Calculated properties

Within DFT-PBEsol, the Pt_Ni (q = 0) defect (site 4 of 8) in Fe1 Ni12 Pd2 Pt1 [Pmm2] (32-atom cell, chemical potentials of the pure elements) is found to have a formation energy of -0.04 eV. A neutral Ti-on-Ru antisite (site 2 of 3) in Ti3Ta2NbRu6 [I4mm] (24-atom cell, from the pure elements) was studied in SevenNet-0 (machine-learned potential), where its formation energy equals 0.92 eV. The V_Pt (q = 0) defect (next to 4 Mg and 8 Pt) in Mg1 Pt6 Sn1 [P4/mmm] (32-atom cell, chemical potentials of the pure elements) was studied in mBEEF (remark: doubtful: it includes the strain energy of another functional's geometry), where its formation energy equals 2.47 eV. Within DFT-PBEsol, the V_Hf (q = 0) defect (next to 2 C and 3 N) in C4 Hf8 N3 [C2/m] (30-atom cell, chemical potentials of the pure elements) is found to have a formation energy of 4.90 eV. The Fᵢ (q = 0) defect in Cd1 Cs2 Mg1 P2 [P4̄m2] (24-atom cell, chemical potentials of the pure elements) was studied in r2SCAN+D3(BJ) (remark: doubtful: it includes the strain energy of another functional's geometry), where its formation energy equals -3.64 eV. Within DFT (LDA), the V_Ca (q = 0) defect in Ca2 Mg1 Zn3 [P6₃/mmc] (36-atom cell, chemical potentials of the pure elements) (remark: doubtful: it includes the strain energy of another functional's geometry) is found to have a formation energy of 1.42 eV. The V_Zn (q = 0) defect in Se4 Sn1 Zn2 [P4̄2m] (28-atom cell, chemical potentials of the pure elements) was studied in LAK (remark: doubtful: it includes the strain energy of another functional's geometry), where its formation energy equals 3.22 eV. Within WC, the V_N (q = 0) defect (next to 3 Nb and 3 Ti) in N3 Nb1 Ti1 W1 [P3m1] (24-atom cell, chemical potentials of the pure elements) (remark: doubtful: it includes the strain energy of another functional's geometry) is found to have a formation energy of 4.94 eV. Within DFT-r2SCAN, a neutral Ge vacancy (site 6 of 11) in Sn3Ge11Si2 [P3m1] (48-atom cell, from the pure elements) is found to have a formation energy of 1.82 eV. The Hᵢ (q = 0) defect in Cu5 Mg1 [R32] (magnesium-rich, 24 atoms/cell) was studied in DFT-r2SCAN (remark: doubtful), where its formation energy equals 0.26 eV. Within DFT-r2SCAN, the Al_Fe (q = 0) defect in Al1 Fe1 Pd6 [P4/mmm] (32-atom cell, chemical potentials of the pure elements) is found to have a formation energy of -1.83 eV. The V_Sc (q = 0) defect (8-fold site) in Ir3 Sc5 [P6₃/mcm] (iridium-rich, 32 atoms/cell) was studied in DFT-HSE06 (remark: doubtful: it includes the strain energy of another functional's geometry), where its formation energy equals 0.49 eV. Within DFT-r2SCAN, the V_Co (q = 0) defect in Co3 Cu3 Te8 [R3̄m] (28-atom cell, chemical potentials of the pure elements) is found to have a formation energy of 1.37 eV. The V_Ga (q = 0) defect (5-fold site) in Ga3 Sr3 Zn8 [P1̄] (28-atom cell, chemical potentials of the pure elements) was studied in SevenNet-0 (machine-learned potential), where its formation energy equals 0.96 eV. Within rev-vdW-DF2, a neutral Ge vacancy (site 9 of 14) in SnGe14Si [R3m] (48-atom cell, from the pure elements) (remark: doubtful: it includes the strain energy of another functional's geometry) is found to have a formation energy of 1.45 eV. Within DFT-r2SCAN, a neutral Zn vacancy (site 3 of 6) in Zn6SeTe5 [Cm] (36-atom cell, from the pure elements) is found to have a formation energy of 2.64 eV. Within MACE-MPA-0 (machine-learned potential), the Ta_Ge (q = 0) defect (site 1 of 2) in Ge2 O8 Sc1 Ta1 [I4̄] (24-atom cell, chemical potentials of the pure elements) is found to have a formation energy of -3.89 eV. The V_Y (q = 0) defect (site 3 of 4) in In1 N8 Sc1 Y6 [P2/m] (32-atom cell, chemical potentials of the pure elements) was studied in r2SCAN+SOC (remark: doubtful: it includes the strain energy of another functional's geometry), where its formation energy equals 9.63 eV. A neutral N vacancy (site 1 of 3) in VS2N3Br2 [P-1] (32-atom cell, from the pure elements) was studied in r2SCAN+D3(BJ), where its formation energy equals -0.41 eV. The V_I (q = 0) defect in As1 Cd4 I1 Se2 [I4̄2m] (32-atom cell, chemical potentials of the pure elements) was studied in DFT (LDA) (remark: doubtful: it includes the strain energy of another functional's geometry), where its formation energy equals 3.56 eV. Within DFT-r2SCAN, the V_P (q = 0) defect in P2 Rh5 Sc2 [P4/mmm] (36-atom cell, chemical potentials of the pure elements) is found to have a formation energy of 3.48 eV. The V_In (q = 0) defect (site 7 of 7) in Al1 As4 In7 P4 [Pm] (32-atom cell, chemical potentials of the pure elements) was studied in MACE-MPA-0 (machine-learned potential), where its formation energy equals 2.64 eV. A neutral Ag-on-Sn antisite in BaAgSn [P4/nmm] (24-atom cell, from the pure elements) was studied in DFT-PBEsol, where its formation energy equals 0.96 eV. The Si_Sn (q = 0) defect in C1 Ge5 Si5 Sn1 [Pmm2] (48-atom cell, chemical potentials of the pure elements) was studied in PET-MAD-S 1.6 (machine-learned potential), where its formation energy equals -0.51 eV.